{"compound": "Ba2Pd3", "space_group": "Cmce", "method": "r2SCAN", "volume [Å^3/atom]": 25}
{"compound": "Y3Mg3RhPdCu", "space_group": "P-6, #174", "method": "r2SCAN", "lightness in the CIE L*a*b* color space": 81, "a* (CIELAB colour)": 0.00, "b* value": 4, "CIELAB chroma": 4}
{"compound": "VCo2Pt6", "space_group": "C2/m", "method": "r2SCAN", "calculated bandgap [eV]": 0.0}
{"compound": "C4H16Mn2N2O14P2", "space_group": "P21/c, #14", "method": "r²SCAN+U+rVV10", "N 2p orbital occupancy per atom": 3.9, "normalized first moment of the occupied N 2p projected density of states about the VBM [eV]": -8.27, "H 1s orbital occupancy per atom": 0.5, "normalized first moment of the occupied H 1s projected density of states about the VBM [eV]": -7.63, "Mn 3d orbital occupancy per atom": 5.2, "normalized first moment of the occupied Mn 3d projected density of states about the VBM [eV]": -1.88}
{"compound": "BaSrBr4", "space_group": "R-3m", "method": "r²SCAN+rVV10", "calculated bandgap [eV]": 4.9}
{"compound": "Ag2FeGeS4", "space_group": "I-42m, #121", "method": "r2SCAN", "shear modulus μ [GPa]": 19.8, "modulus of elasticity [GPa]": 53.9, "Poisson's ratio (μ)": 0.36, "mass density [g cm⁻³]": 4.59, "bulk modulus of elasticity [GPa]": 65.0, "universal anisotropic index": 0.87}
{"compound": "Y3PSe2", "space_group": "Immm, #71", "method": "r2SCAN", "intraband plasma frequency [eV]": 4.67, "Fermi velocity v_F (rms) [×10⁵ m/s]": 7.44, "ρ·λ [×10⁻¹⁶ Ω m²]": 17.4, "minimum plasma frequency [eV]": 3.53, "largest intraband plasma frequency [eV]": 5.54, "resistivity × MFP along the best axis [×10⁻¹⁶ Ω m²]": 13.2}
{"compound": "RbK2PuO5", "space_group": "Immm, #71", "method": "r²SCAN+U", "Rb 4p orbital occupancy per atom": 5.9, "normalized first moment of the occupied Rb 4p projected density of states about the VBM [eV]": -9.50, "K 3p orbital occupancy per atom": 6.0, "normalized first moment of the occupied K 3p projected density of states about the VBM [eV]": -12.13, "Pu 6d orbital occupancy per atom": 1.7, "normalized first moment of the occupied Pu 6d projected density of states about the VBM [eV]": -3.04}